First-principles data

| formula | case | functional | remark | activation energy of the reaction from the adsorbed state, from the local Arrhenius slope at 250 °C [eV] | log10(ν / s⁻¹) of the reaction out of the adsorbed state at 250 °C | log10 of the forward rate constant from the adsorbed state (s⁻¹) at 250 °C | log10(k_rev/s⁻¹) at 250 °C | log10 γ (γ = reaction probability per collision) at 250 °C |
|---|---|---|---|---|---|---|---|---|
| amorphous SiO2 with 4.1 OH per nm² | reaction O-H* + Ru(EtCp)2 → O-Ru(EtCp)* + EtCpH (Ru(EtCp)2 = bis(ethylcyclopentadienyl)ruthenium) at a full inhibitor layer of HCOOH (bound by HCOOH + OH* → CHO2* + H2O; 4.1 per nm²), less one molecule per cell,, 1.45 nm² cell, gas at 10 Pa | transition-state theory on r2SCAN+rVV10 | not checked against measurements; from a constrained structure, not a true saddle; one patch of a glass that a learned potential made; the slab has a lower form; with estimated vibrations | 2.86 | 11.1 | -16.5 | 6.3 | -27.4 |